Calculations on Sr3Ca5Ni2S12 [R32] (-1.6% biaxial strain in the (11-20) plane) with r²SCAN yield a volume of 21.6 Å³/atom.

With r²SCAN, we obtain for orthorhombic Al2 Ga5 N7 [Imm2, #44] (Imm2 order with 29% unlike pairs) a volume of 11.1 Å³/atom.